Calculated properties

PET-OMAD-S (machine-learned potential) predicts that a sheet of PbO (+1.2% uniaxial strain in its plane, at right angles to a shortest lattice vector) has an energy relative to the unstrained cell of 0.233 meV/atom and a uniaxial stress, positive in tension of 0.190 N/m. GFN1-xTB (tight binding) gives rhombohedral WCo$_{2}$Ni$_{2}$Si$_{7}$ [R3m] (+1% biaxial strain parallel to (0001), zero out-of-plane strain) (remark: doubtful: it relaxed to a cell whose proportions differ from the given one's by over 8%) an energy relative to the unstrained cell of 1.998 meV/atom and a mean in-plane stress, positive in tension of 1.902 GPa. DFT-PBE gives orthorhombic ordered Ge$_{0.5}$Si$_{0.5}$O$_{2}$ [Cmmm] (ε_[100] = +2%, uniaxial) an energy relative to the unstrained cell of 4.424 meV/atom and a uniaxial stress, positive in tension of 8.082 GPa. MACE-MPA-0 (machine-learned potential) predicts that tetragonal Mn$_{2}$FeZnC [P4/mmm] (ε_[001] = +1.6%, uniaxial) has an energy relative to the unstrained cell of 2.655 meV/atom and a uniaxial stress, positive in tension of 4.594 GPa. rev-vdW-DF2 predicts that orthorhombic indium(I) bromide (InBr) [Cmcm] (ε_[100] = -1%, uniaxial) has an energy relative to the unstrained cell of 0.145 meV/atom and a uniaxial stress, positive in tension of -0.137 GPa. SevenNet-l3i5 (machine-learned potential) predicts that monoclinic PdAu$_{3}$ [C2/m] (under biaxial strain of +0.8% in the (100) plane) has an energy relative to the unstrained cell of 0.966 meV/atom and a mean in-plane stress, positive in tension of 1.083 GPa. PBE+D3(BJ) predicts that monoclinic ordered AgAlSe$_{0.5}$S$_{1.5}$ [C2] (under biaxial strain of +3% in the (001) plane) (remark: doubtful: it includes the strain energy of another functional's geometry) has an energy relative to the unstrained cell of 8.209 meV/atom. GFN1-xTB (tight binding) predicts that monoclinic ordered Ga$_{0.25}$Al$_{0.75}$P$_{0.5}$As$_{0.5}$ [Pm] (under biaxial strain of +2% in the (001) plane) has an energy relative to the unstrained cell of 6.980 meV/atom and a mean in-plane stress, positive in tension of 2.498 GPa. DFT-PBE predicts that thortveitite-type Cd2As2O7 [C2/m] (-0.75% biaxial strain in the (001) plane) has an energy relative to the unstrained cell of 0.513 meV/atom and a mean in-plane stress, positive in tension of -0.731 GPa. PET-OMat-S (machine-learned potential) gives monoclinic ordered Ta$_{0.5}$Nb$_{0.5}$P [Cm] (under biaxial strain of -0.8% in the (010) plane) an energy relative to the unstrained cell of 1.888 meV/atom and a mean in-plane stress, positive in tension of -2.415 GPa. PET-OMAD-S (machine-learned potential) predicts that TaNO [C2/m] (+0.8% biaxial strain in the (001) plane) has an energy relative to the unstrained cell of 2.584 meV/atom and a mean in-plane stress, positive in tension of 3.813 GPa. PET-MAD-S 1.6 (machine-learned potential) predicts that orthorhombic ScNbGa$_{2}$Sb$_{2}$ [Amm2] (under biaxial strain of +1.6% in the (001) plane) has an energy relative to the unstrained cell of 5.490 meV/atom and a mean in-plane stress, positive in tension of 2.686 GPa.